Computed values

At the GGA-PBEsol level, a C atom occupying an O lattice site (site 1 of 2) in trirutile zinc tantalate (4.17% C doping) (remark: doubtful: two programs disagree under PBEsol) shows a maximum site-projected spin moment of 0.938 Bohr magnetons. According to r²SCAN+SOC, a (11-20)-oriented surface of hexagonal ditantalum nitride [P-31m] (film thickness 5.3 Å) has a DOS near E_F (about ±0.2 eV) of 0.847 states/eV per atom. According to PET-OMAD-S+D3(BJ) (machine-learned potential), orthorhombic Au2SnS2Te [Cmc21] (remark: doubtful: it relaxed to a cell whose proportions differ from the given one's by over 8%) has a mean atomic volume of 23.9 Å³/atom. According to SG4, the (10-11) surface of AgSnBi [R-3m] (11.5 Å film) has a DOS near E_F (about ±0.2 eV) of 0.422 states/eV per atom. According to HSE, a Ge atom occupying an Al lattice site (site 2 of 3) in rhombohedral aluminum sulfide (Al2S3) [R-3] (1 out of 16) has a lattice parameter along the a axis of 6.011 angstrom, a c lattice constant of 17.05 angstrom, a ⟨d_NN⟩ (dopant site, 6-fold coordination) of 2.473 angstrom and a relative change in mean atomic volume of 1.083 %. According to HSE, a (010)-oriented surface of monoclinic FePd2Ni6 [C2/m] (film thickness 7.1 Å) has an E_vac − E_F of 4.18 eV. According to HSE, a neutral Zr-on-Mo antisite defect in hexagonal HfZrMoN3 [P63mc] (48-atom simulation cell, with respect to the elemental phases) (remark: doubtful: it includes the strain energy of another functional's geometry) has a defect formation enthalpy ΔH_f of -5.00 eV. At the SOGGA11 level, a Ba atom occupying a Hf lattice site in tetragonal Hf2Ge [I4/mcm] (1 out of 16) shows a DOS near E_F (about ±0.4 eV) of 0.573 states/eV per atom. According to WC, the (11-20) surface of RuPt [P-6m2] (4.1 Å film) has an E_vac − E_F of 5.19 eV. According to PBEsol+DMFT, a (100)-oriented surface of tetragonal ScMnPt2 [I4/mmm] (film thickness 8.2 Å) has a largest lasting magnetic moment of any d shell in the paramagnetic regime of 4.176 Bohr magnetons and a max. instantaneous d moment of 4.237 Bohr magnetons. According to SevenNet-l3i5 (machine-learned potential), tetragonal Ti2CoCu [P4mm] (remark: doubtful: it relaxed to a cell whose proportions differ from the given one's by over 8%) has a bulk elastic modulus of 198 GPa. At the HSE03 level, an As atom occupying a Se lattice site (site 3 of 7) in triclinic ordered NbWSe3.5Te0.5 [P1] (1 out of 14) shows a DOS near E_F (about ±0.4 eV) of 0.373 states/eV per atom.